Simulation summary

Crystal; Symmetry; System; Theory; Remark; Calculated electronic band gap [eV]
Ti4CuRh3; P4/mmm; -; BLYP; -; 0.00
NbKO3; P4mm; -3% axial strain in the [001] direction; optB88-vdW; doubtful; 1.41
Ga3B2As4Sb; R3m; -; PBEsol+D3(BJ)-ATM; -; 0.00
BSi2As; I-42d; under biaxial strain of +1.5% in the (001) plane, other dimensions fixed; B3PW91; -; 1.12